| Formula | System | Method | Remark | Result |
|---|---|---|---|---|
| bare amorphous InGaZnO₄ | one impact of a neutral 5 eV H atom, incidence along the surface normal, lateral distance 0.86 Å to the O atom 2.0 Å below the top and 1.02 Å to the Zn atom 2.0 Å below the top, slab temperature 0 K, at peak projectile force | RPBE on r2SCAN geometries | not checked against measurements; one trajectory, not a mean; a learned potential made the glass | potential energy (relative to the slab at rest and the projectile far away) 4.62 eV |
| (101)-oriented alpha-cristobalite SiO₂ with a silanol number of 4.9 OH/nm2 (all single silanols) | reaction O-Hf(C5H5)(NMe2)2* + O → O-HfO(C5H5)(NMe2)* + NMe2 (ligand's substitution by a radical; following O-H* + HfCp(NMe2)3 → O-Hf(C5H5)(NMe2)2* + HNMe2; the grafted Hf is bonded to one O of the surface), cell area 1.63 nm² | r2SCAN+rVV10 | - | highest occupied level of the slab (before the step, relative to vacuum) -5.34 eV; lowest unoccupied level of the slab (before the step, relative to vacuum) -1.08 eV; highest occupied level of the slab (after the step, with any gaseous product gone, relative to vacuum) -5.91 eV; lowest unoccupied level of the slab (after the step, with any gaseous product gone, relative to vacuum) -4.52 eV |
| reaction Ir(C2H4)2(Cp)* → Ir(cyclo[CCHCHCHCH])(C2H4)2* + H* on Ir(100) | - | harmonic transition-state theory on RPBE//rev-vdW-DF2 | - | log10 of the forward rate constant in s⁻¹ (200 °C) 6.1; log10 of the forward rate constant in s⁻¹ (300 °C) 7.2; log10 of the forward rate constant in s⁻¹ (400 °C) 8.0; log10 of the reaction probability per collision from the gas (300 °C) -11.1 |
| aqueous conversion of [Fe(C5H8NO4)(OH)(H2O)3]⁺ (octahedral, sextet, ligand bound by 1 amine N and 1 carboxyl O, protonated at carboxyl O) to [Fe(C5H8NO4)(OH)(H2O)4]⁺ (octahedral, sextet, ligand bound by 1 carboxyl O, protonated at amine N) | balanced by liquid water; ligand, in any protonation state: L-glutamate | ωB97M-V/SMD//B3LYP-D4 with 12 explicit outer waters and a learned potential's vibrations | not checked against measurements; unsure by about 10 kJ/mol | standard Gibbs energy change at 25 °C 16.0 kJ/mol |
| near-interface Si dangling bond backed by three Si, HfSiO₄ on Si(001) | 0.5 Å into the Si from interface 2, the lower (001) face of Si against HfSiO4, total charge 0, reaction: Si• + HCl → Si-Cl + H | HSE06 hybrid DFT | one path at one site in one model; the released atom ends up bonded, not free; not checked against measurements | energy of the initial state relative to the neutral dangling bond alone and HCl in the gas 0.42 eV; energy of the final state relative to the neutral dangling bond alone and HCl in the gas -0.90 eV |
| baddeleyite (ZrO₂) | complex of Hf at the Zr position and F at the O position (HfZr–FO), charge 0, spin 1/2, on the O site with 3 Zr at a mean 2.09 Å, about C1 symmetry, nucleus: Zr with 6 O at 2.12 to 2.26 Å and 1 F at 2.23 Å, with the most spin | HSE06 hybrid DFT | not checked against measurements | quadrupole coupling eQVzz/h of ⁹¹Zr -36.6 MHz; field-gradient asymmetry η 0.54 |
| splitting of surface-bound CoCl₂ into adsorbed CoCl and one chlorine adatom on the silicon-terminated (111) face of CoSi₂ precovered with 6.3 iodine atoms per square nanometer | supercell area of 1.12 nm² | r2SCAN+rVV10//rev-vdW-DF2 | the same calculation in rev-vdW-DF2 missed its lab check on clean surfaces' barriers; the layer rearranges into a lower form than its reference; the layer has a lower arrangement that the search missed; the saddle has no imaginary mode on a rigid slab; counts from the reactant's rearranged layer; the top may be too high, as its layer is in a higher form than the reactant's | activation barrier from the adsorbed reactant 1.00 eV |
| F-terminated Si₀.₅Ge₀.₅(100)-(2×1) with one F per dimer atom | etch step F2(g) → F (on a further Ge) + F (on the site's neighbour Ge and a further Si), with the surface's Ge-Si parted (the first reaction of F2 near the Ge-Ge back bond of (*Ge)(*Si)(*SiF)GeF), near the site: one Ge that starts bonded to Si at 2.37, Ge at 2.43, Ge at 2.45 and Ge at 2.45 Å, 1.22 nm² cell | r2SCAN+rVV10 | one random arrangement of the alloy | change in the cell's outward dipole (with the products adsorbed, from the surface before the step) -0.04 e Å |